Computed values

vdW-DF2 gives Sr2RuPdZn (Imm2) a density of states within about 0.2 eV of the Fermi energy of 0.589 states/eV per atom.